Simulation summary

When an O atom (neighbours Ga at 1.80 Å (which has 3 O), Ga at 1.86 Å (4 O), Zn at 2.01 Å (4 O); 2.18 Å from the defect) at an O vacancy (charge +2; the missing O was bonded to 1 In, 1 Ga and 1 Zn; nearest metals Zn at 1.9 Å, In at 2.2 Å, Ga at 2.5 Å, Ga at 3.2 Å and Ga at 3.3 Å) in low-density a-InGaZnO4 (ρ = 4.75 g/cm³) (broadening width 1 eV, energies corrected to reproduce the experimental peak in ZnO) is calculated with r²SCAN with half a core hole (remark: such values missed their lab check; a learned potential made the glass), the O K-edge onset energy (σ = 0.25 Mb) is 532.50 eV, the O K-edge XAS intensity-weighted average energy (IWAE, 528–548 eV) is 538.99 eV, the O K-edge XANES peak energy (peak 1 of 3) is 534.6 eV, the photon energy of O K-edge absorption peak 2 of 3 is 538.0 eV and the energy position of peak 3 of 3 in the O K-edge absorption spectrum is 539.6 eV.